First-principles data

[EAM (force field)] orthorhombic AuNi3 [Pmmm]: shear modulus (Hill average) = 41.88 GPa, Young's modulus (Hill average) = 114.0 GPa, Poisson's ratio (Hill average) = 0.361, longitudinal speed of sound in a polycrystal = 3.938 km/s, transverse speed of sound in a polycrystal = 1.836 km/s, elastic Debye temperature = 265.4 K
[PBEsol] Tl2BrCl [P4/mmm]: shear modulus (Hill average) = 11.44 GPa, Young's modulus (Hill average) = 30.26 GPa, elastic constant C11 = 43.14 GPa, elastic constant C12 = 21.97 GPa, elastic constant C13 = 20.04 GPa
[GFN1-xTB (tight binding)] monoclinic InGaAlAs3 [Cm]: shear modulus (Hill average) = 19.44 GPa, Young's modulus (Hill average) = 52.64 GPa, Poisson's ratio (Hill average) = 0.354, Vickers hardness (empirical estimate) = 2.936 GPa, longitudinal speed of sound in a polycrystal = 4.093 km/s, transverse speed of sound in a polycrystal = 1.947 km/s
[PET-OMat-S (machine-learned potential)] AgCuAl [P3m1]: shear modulus (Hill average) = 32.13 GPa, Young's modulus (Hill average) = 87.67 GPa, elastic constant C11 = 146.3 GPa, elastic constant C12 = 91.44 GPa, elastic constant C13 = 76.30 GPa, elastic constant C33 = 189.3 GPa
[MS2] cubic ZrPdSn [F-43m]: shear modulus (Hill average) = 63.29 GPa, Young's modulus (Hill average) = 163.8 GPa, elastic constant C11 = 205.7 GPa, elastic constant C12 = 95.88 GPa, elastic constant C44 = 69.57 GPa
[MACE-MPA-0 (machine-learned potential)] trigonal Cu2BiGaO4 [P-3m1]: shear modulus (Hill average) = 21.54 GPa, Young's modulus (Hill average) = 60.38 GPa, elastic constant C11 = 111.9 GPa, elastic constant C12 = 81.88 GPa, elastic constant C13 = 80.94 GPa, elastic constant C33 = 271.9 GPa
[EAM (force field)] AgCu2Co [P-6m2]: shear modulus (Hill average) = 30.89 GPa, Young's modulus (Hill average) = 85.41 GPa, elastic constant C11 = 165.8 GPa, elastic constant C12 = 112.1 GPa, elastic constant C13 = 84.77 GPa, elastic constant C33 = 194.4 GPa
[PET-OMat-S+D3(BJ) (machine-learned potential)] rhombohedral ZnSiN2 [R3m]: shear modulus (Hill average) = 92.74 GPa, Young's modulus (Hill average) = 236.4 GPa, elastic constant C11 = 319.9 GPa, elastic constant C12 = 108.2 GPa, elastic constant C13 = 87.85 GPa, elastic constant C33 = 365.9 GPa